According to DFT-r2SCAN, NaSnN (sodium tin nitride) (#186) has a conduction-band density of states effective mass of 0.22 m₀, a m*_e along the lightest axis of 0.21 m₀, an electron effective mass in the heaviest direction of 0.23 m₀, a splitting between the lowest and next conduction bands at the conduction band minimum of 1.49 eV, a DOS effective mass m_d* for holes of 6.61 m₀ and a hole effective mass in the lightest direction of 0.49 m₀.
At the DFT-r2SCAN level, Pb2MgTeO6 (#148) shows a conduction-band density of states effective mass of 0.63 m₀, a m*_e along the lightest axis of 0.55 m₀, an electron effective mass in the heaviest direction of 0.69 m₀, a splitting between the lowest and next conduction bands at the conduction band minimum of 3.93 eV, a DOS effective mass m_d* for holes of 4.64 m₀ and a hole effective mass in the lightest direction of 0.96 m₀.
At the r²SCAN+rVV10 level, BaPb3Se4 (I4/mmm) shows a conduction-band density of states effective mass of 0.36 m₀, a m*_e along the lightest axis of 0.14 m₀, an electron effective mass in the heaviest direction of 0.70 m₀, a splitting between the lowest and next conduction bands at the conduction band minimum of 0.19 eV, a DOS effective mass m_d* for holes of 0.31 m₀ and a hole effective mass in the lightest direction of 0.20 m₀.
According to DFT-r2SCAN, Li6AgBiO6 (lithium silver bismuth oxide) (#166) has a conduction-band density of states effective mass of 0.38 m₀, a m*_e along the lightest axis of 0.35 m₀, an electron effective mass in the heaviest direction of 0.48 m₀, a splitting between the lowest and next conduction bands at the conduction band minimum of 3.06 eV, a DOS effective mass m_d* for holes of 4.97 m₀ and a hole effective mass in the lightest direction of 1.59 m₀.